Computed values

| formula | symmetry | case | theory | result |
|---|---|---|---|---|
| Co6PtNi2Al3 | No. 2 | - | DFT-PBEsol | D(E) averaged from about 0.4 eV below to about 0.4 eV above E_F 1.123 states/eV per atom; spin polarisation near the Fermi level -52.49 %; maximum spin magnetic moment on a single atom 1.268 μB |
| Sc6Rh5Ge | No. 71 | neutral Ge antisite on the Rh site (GeRh) (site 3 of 3), 24 atoms/cell | HSEsol | D(E) averaged from about 0.4 eV below to about 0.4 eV above E_F 0.408 states/eV per atom |
| L21 MnCo2Si | - | substitutional As on the Si site (AsSi), 1 out of 8 | DFT-HSE06 | D(E) averaged from about 0.4 eV below to about 0.4 eV above E_F 0.247 states/eV per atom; spin polarisation near the Fermi level 35.45 %; total magnetization of the cell 41.28 μB; maximum spin magnetic moment on a single atom 3.513 μB |
| BaRh2B2 | No. 139 | - | DFT-r2SCAN | D(E) averaged from about 0.4 eV below to about 0.4 eV above E_F 0.264 states/eV per atom |
| Ti7BiGa4N4 | Cm | close pair | DFT-PBEsol | D(E) averaged from about 0.4 eV below to about 0.4 eV above E_F 0.462 states/eV per atom; pair interaction energy (negative = attractive) -2.439 eV |
| CaY2ZrP4 | P2/m | Ti substituting for Y (site 2 of 2), 1 in 8 | AM05 | D(E) averaged from about 0.4 eV below to about 0.4 eV above E_F 0.190 states/eV per atom |
| Sc5Si3 | No. 193 | - | r²SCAN+SOC | D(E) averaged from about 0.4 eV below to about 0.4 eV above E_F 0.602 states/eV per atom |
| Mg2YAg | No. 216 | neutral Ag monovacancy (VAg), 32 atoms/cell | MS-PBEl | D(E) averaged from about 0.4 eV below to about 0.4 eV above E_F 0.580 states/eV per atom |
| ZrSi2 | No. 15 | substitutional Co on the Si site (CoSi) (next to 2 Si and 6 Zr), 1 out of 20 | DFT-PBEsol | D(E) averaged from about 0.4 eV below to about 0.4 eV above E_F 0.366 states/eV per atom; spin polarisation near the Fermi level -7.96 %; total magnetization of the cell 0.468 μB; maximum spin magnetic moment on a single atom 0.415 μB |
| Pt11In5 | No. 10 | neutral Pt monovacancy (VPt) (site 6 of 7), 32 atoms/cell | r²SCAN+SOC | D(E) averaged from about 0.4 eV below to about 0.4 eV above E_F 0.407 states/eV per atom |
| LuNiGa2 | No. 63 | - | HISS | D(E) averaged from about 0.4 eV below to about 0.4 eV above E_F 0.287 states/eV per atom |
| Ti2AlN MAX phase | - | substitutional Si on the Al site (SiAl), 25% Si-doped | WC | D(E) averaged from about 0.4 eV below to about 0.4 eV above E_F 0.448 states/eV per atom |
| TiCu2Al | No. 99 | neutral Cu monovacancy (VCu) (next to 1 Al, 4 Cu and 4 Ti), 48 atoms/cell | SOGGA | D(E) averaged from about 0.4 eV below to about 0.4 eV above E_F 0.493 states/eV per atom |
| MgAu2Sn | No. 123 | neutral B interstitial (B_i), 32 atoms/cell | DFT (LDA) | D(E) averaged from about 0.4 eV below to about 0.4 eV above E_F 0.319 states/eV per atom |
| Mg2Sc2Ir4B | I4/mmm | Sn substituting for Mg, 1 in 8 | AM05 | D(E) averaged from about 0.4 eV below to about 0.4 eV above E_F 0.293 states/eV per atom |
| NpB2 | P6/mmm | - | DFT (LDA) | D(E) averaged from about 0.4 eV below to about 0.4 eV above E_F 1.083 states/eV per atom; maximum spin magnetic moment on a single atom 1.059 μB |
| Sc4TeSe | P21/m | Bi substituting for Sc (11-fold site), 1 in 16 | BEEF-vdW | D(E) averaged from about 0.4 eV below to about 0.4 eV above E_F 0.948 states/eV per atom |
| Hf3Pt2Ag3 | No. 189 | - | r²SCAN-L | D(E) averaged from about 0.4 eV below to about 0.4 eV above E_F 0.540 states/eV per atom |
| Cu4BiP10 | R3m | Ge substituting for Bi, 1 in 4 | DFT-HSE06 | D(E) averaged from about 0.4 eV below to about 0.4 eV above E_F 0.133 states/eV per atom |
| MoCuAl10 | No. 2 | neutral Mo antisite on the Al site (MoAl) (next to 9 Al and 3 Mo), 36 atoms/cell | DFT-PBEsol | D(E) averaged from about 0.4 eV below to about 0.4 eV above E_F 0.512 states/eV per atom |
| Zr3Ta2AlC2 | No. 156 | neutral Zr monovacancy (VZr) (site 2 of 3), 32 atoms/cell | rev-vdW-DF2 | D(E) averaged from about 0.4 eV below to about 0.4 eV above E_F 0.709 states/eV per atom |
| Zr3Pd4P4 | No. 71 | substitutional Te on the P site (TeP) (8-fold site), 1 out of 12 | DFT-PBEsol | D(E) averaged from about 0.4 eV below to about 0.4 eV above E_F 0.400 states/eV per atom |
| CaAg2 | No. 74 | neutral Ag monovacancy (VAg), 24 atoms/cell | r²SCAN+D4 | D(E) averaged from about 0.4 eV below to about 0.4 eV above E_F 0.406 states/eV per atom |
| NbW2MoTe8 | No. 25 | substitutional Sb on the Te site (SbTe) (next to 1 Nb and 2 W), 1 out of 16 | SCAN | D(E) averaged from about 0.4 eV below to about 0.4 eV above E_F 0.370 states/eV per atom |